DFT results

compound; symmetry; case; expt.; theory; remark; specific surface energy [J/m2]
zinc-blende GaAs(1 1 0) surface; #216; 10.0 Å thick layer; surface energy = 0.86 J/m² (zinc-blende, (110) face); revPBE; doubtful: it includes the strain energy of another functional's geometry; 0.5